According to TM, a Ge atom occupying a Ga lattice site in cubic GaCo3C (No. 221) (1 in 7) (remark: doubtful: it includes the strain energy of another functional's geometry) has a ΔE_sub of 0.6 eV.
According to PET-OMAD-S (machine-learned potential), Nb substituting for Hf in Hf2InN (P63/mmc) (1 in 16) has a ΔE_sub of 0.9 eV.
At the r2SCAN-L level, a Ta atom occupying a Mo lattice site (site 3 of 3) in monoclinic Mo5Nb6Ge (No. 12) (1 in 10) (remark: doubtful: it includes the strain energy of another functional's geometry) shows a ΔE_sub of 0.2 eV.
According to HSE06 hybrid DFT, a Hg atom occupying a Cd lattice site (site 3 of 3) in monoclinic Zn2Cd3S3Te2 (No. 8) (1 in 9) (remark: doubtful: it includes the strain energy of another functional's geometry) has a ΔE_sub of 0.9 eV.